First-principles data

DFT-HSE06 predicts that interstitial carbon close to the interface of SiO<sub>2</sub> with the (11-20) face of 4H-SiC (0.9 Å into the amorphous SiO2 from interface 1, bonded to 1 C + 1 O at charge +2, bonded to 1 O at charge -2) (remark: one site in one model; one charge is only metastable; includes a wider rearrangement of the stack; the defect moves or rebonds away from this site; this method missed its lab check) has an E(+1/0) − E<sub>V</sub> in terms of the 4H-SiC valence band edge of -0.08 eV, a depth of the +1/0 charge transition level below the conduction band edge of 4H-SiC of 3.22 eV, an ε(+1/0) − E<sub>VBM</sub>, a-SiO<sub>2</sub> of 2.30 eV and an E<sub>c</sub> − E(+1/0), amorphous SiO<sub>2</sub> of 5.17 eV.